Computed values

Within hybrid DFT (HSE06), Ge on In's site in InAl3As4 in P-43m (an ordered alloy) is found to have a distance from the Ge atom to its nearest neighbour, As (charge 0) of 2.53 Å, a displacement of the Ge atom from the lattice site (charge 0) of 0.01 Å, a distance from the Ge atom to its nearest neighbour, As (charge -1) of 2.49 Å and a displacement of the Ge atom from the lattice site (charge -1) of 1.42 Å.

A Zn atom (with a share of the trapped electrons; neighbours O at 1.95, 1.97 and 2.07 Å; nearest metal Zn at 2.48 Å; 1.73 Å from the defect) at an O vacancy (charge 0; the missing O was bonded to 4 Zn; nearest metals Zn at 1.4 Å, Zn at 1.4 Å, Zn at 1.7 Å, Zn at 3.1 Å and Zn at 3.4 Å) in gallium zinc oxide (amorphous, 1 Ga per 2 Zn) was studied in LAK ΔSCF on r2SCAN geometries (remark: not checked against measurements; a learned potential made the glass), where its core-level Zn 2p binding-energy shift (relative to its element's mean in the defect-free film) equals -0.09 eV.

SiHCl₃* → SiHCl₂* + Cl* on the Si-terminated TaSi₂(101̄2) surface with 7.9 CH₃/nm² preadsorbed (lateral cell area: 1.53 nm²) was studied in RPBE//rev-vdW-DF2 (remark: the layer has a lower arrangement that the search missed; the barrier may be too high, as the path starts above the reactants' lowest state; the surface itself rearranges; the layer rearranges into a higher form than its reference, and a lower one may exist; the barrier may be too low, as DFT didn't follow the whole path), where its energy of the transition state relative to the gas-phase reactant equals 2.48 eV.

Within DFT-PBEsol, the band of the Hf-Cl stretch of Cl bonded to Hf (mixed with the skeletal bend at Ge bonded to four O; the lower in wavenumber of 2 such; one mode per cell) at the reacting site after the step Ge-O-H* + HfCl4 → Ge-O-HfCl3* + HCl (earlier: GeCl4 binds at O-H and loses Cl as HCl, then H2O replaces the grafted group's Cl with OH, releasing HCl (three times)) on (101)-oriented alpha-cristobalite SiO₂ with 4.9 Q3 Si-OH surface sites per nm² (A_cell = 1.6 nm²) (remark: such values missed their lab check in r2SCAN+rVV10; the product may have lower forms; less sure, as it couples to atoms that were held) is found to have a harmonic wavenumber of 308 cm-1.

Within DFT (LDA), polar orthorhombic (Pca21) Hf₀.₅Zr₀.₅O₂ with Er on 6.25% of the cation sites and compensating vacancies on 1.56% of the O sites (in-plane lattice fixed to the polar phase's (111) plane at -2% biaxial strain, most stable orientation of this phase, one Hf₁₅Zr₁₅Er₂O₆₃ special quasirandom structure) (remark: not checked against measurements) is found to have an energy relative to the polar Pca21 film of -0.6 meV per formula unit.

The removal of one surface atom as AuI3(g) on I-adsorbed Au(100) (θ = 3.0 I/nm², initially adsorbate-free surface) (A = 1.34 nm² per surface cell) was studied in RPBE//r2SCAN+rVV10 (remark: not checked against measurements; an upper bound), where its removal energy (at the easiest site found, with any ligands taken from the surface) equals 2.54 eV.

The reaction Si-O + HBr → Si-Br + H-O of one molecule with one Si-O bond in amorphous silicon oxycarbide with 9% C and no H (modelled as Si42C10O64) (at one 1.67 Å bond picked as typical, with the attacked Si bonded to 3 O and 1 C, and the leaving O to 2 Si at an angle of 131° to the bond) was studied in PBE0-D3(BJ) on r2SCAN+rVV10 geometries (remark: the glass is a bond-switching model), where its calculated gap of the cell at Γ (before the molecule comes) equals 6.71 eV, its calculated gap of the cell at Γ (with the molecule beside it, before it reacts) equals 6.36 eV, its calculated gap of the cell at Γ (at the transition state) equals 5.48 eV and its calculated gap of the cell at Γ (in the product) equals 6.67 eV.

The (Cl_O + Ca_Al) complex in alpha-aluminum(III) oxide in R3̄c (charge +1, spin 1/2, about C1 symmetry, nucleus: Cl with 3 Al at 2.13 to 2.24 Å and 1 Ca at 2.51 Å, part of the defect, 6.03 Å from the atom with the most spin) was studied in r2SCAN on HSE06 geometries (remark: the isotropic part lacks core polarization; in a test radical the isotropic part was over 25% off the all-electron value), where its isotropic ³⁵Cl hyperfine coupling a equals 0.73 MHz and its axial ³⁵Cl hyperfine coupling b (A∥ = a + 2b) equals 0.84 MHz.

Within LAK on r2SCAN geometries, InP (F-43m) with Ga on 3.12% of the In sites (6.1×10²⁰ cm⁻³) (periodic array of neutral dopants, at the undoped r2SCAN+rVV10 lattice, no spin-orbit coupling) (remark: the same calculation in HSE06 missed its lab check) is found to have a calculated change in the band gap on doping (between the host-like band edges) of -0.030 eV.

Within DFT-PBEsol, the band of the bend of CH bonded to two C and three Mo (mixed with the bend of CH bonded to two C and two Mo; bend of CH bonded to two C, Mo and Pt; the highest in wavenumber of 4 such; 4 modes per cell) at the reacting site after the step Pt(MeCp)Me3 → Pt(MeCp)Me2* + Me* on bare molybdenum (110) substrate (A_cell = 1.1 nm²) (remark: not checked against measurements; other bonds also changed, which the equation doesn't show; the product may have lower forms) is found to have an infrared intensity (per cell, field normal to the surface) of 0.2 km/mol.

Within rev-vdW-DF2 on r2SCAN+rVV10 geometries, the reaction Si-C + CH3OH → Si-OCH3 + H-C of one molecule with one Si-C bond in CH₂-bridged OSG (SiCOH) with CH₂ at 25% of the bridging sites (modeled as Si₃₂C₁₆O₄₈H₃₂) (for one 1.86 Å Si–C bond selected for low transition-state energy, attacked Si coordinated by 3 O and 1 C, leaving C by 2 H and 2 Si, at 108°, 111° and 114° to the breaking bond) (remark: not checked against measurements; the glass is a bond-switching model) is found to have an energy of the molecule beside the bond before it reacts (relative to the free gas and the empty glass) of -0.39 eV.

The (Sb_Si + P_Ge) complex in zinc-blende Si₀.₅Ge₀.₅ in F4̄3m (an ordered alloy, charge 0, C3v symmetry, atom: the defect's P, with 3 Si as neighbours) was studied in DFT (r2SCAN), where its single-atom (Einstein) wavenumber (stiffest axis, with all other atoms held) equals 368 cm-1, its single-atom (Einstein) wavenumber (middle axis, with all other atoms held) equals 367 cm-1 and its single-atom (Einstein) wavenumber (softest axis, with all other atoms held) equals 135 cm-1.

Within r2SCAN+rVV10 on rev-vdW-DF2 geometries, an ordered monolayer of the phosphonic acid C11H26NO3P (R-PO(OH)2 → RPO3H* + H*, R = 11-aminoundecyl, H* on a surface anion) on unpassivated (101̄0) face of wurtzite ZnO (2-molecule cell, 3.98 molecules/nm²) (remark: this kind of calculation missed its lab check; such changes were mostly too negative; a proton has passed between the heads, so the equation gives their average form) is found to have a change in work function on coating (the step in the vacuum level, with no band bending) of -0.77 eV.

gaseous SnMe3F (name: fluorotrimethyltin) was studied in binary-encounter-Bethe (BEB) theory on G0W0 levels//ωB97X-D3(BJ) (remark: not checked against measurements), where its electron-impact ionization rate coefficient (Maxwellian electrons, kT = 2 eV) equals 2.3e-16 m³/s, its electron-impact ionization rate coefficient (Maxwellian electrons, kT = 3 eV) equals 2.2e-15 m³/s, its electron-impact ionization rate coefficient (Maxwellian electrons, kT = 5 eV) equals 1.7e-14 m³/s and its electron-impact ionization rate coefficient (Maxwellian electrons, kT = 10 eV) equals 9.4e-14 m³/s.

Within r2SCAN+rVV10, the band of the bend of SiH bonded to three Si (8 modes per cell) at the reacting site after the step Si-H* + MoCl5 → Si-MoCl4* + HCl on H-passivated Si(100)-2×1 surface made up of H–Si–Si–H dimers (A_cell = 1.2 nm²) (remark: not checked against measurements; the product may have lower forms) is found to have an infrared intensity (per cell, field normal to the surface) of 1.3 km/mol.

Within a mean-field microkinetic model on RPBE//rev-vdW-DF2 (worse than guessing on published processes), thermal ALD of CuAl on Al/Cu-terminated η2-CuAl(001) (axes b < c < a) from Cu(acac)2, then AlCl3, then H2 (doses: 10 Pa for 2 s then 100 Pa for 10 s then 100 Pa for 10 s, with 5 s purges, acac: acetylacetonate) (remark: this model missed its lab check; growth from the precursor alone may be false; the precursor already loosens a ligand as it lands; the model has no sink for the precursor's carbon, so any that stays limits growth; saturation is unsure, as dense layers rebuild the surface; no growth of CuAl; that may be false, as this functional puts deposition too far uphill; not yet steady) is found to have a net Al growth per cycle (300 °C) of 0.00 atoms/nm² and a net Cu growth per cycle (300 °C) of 0.00 atoms/nm².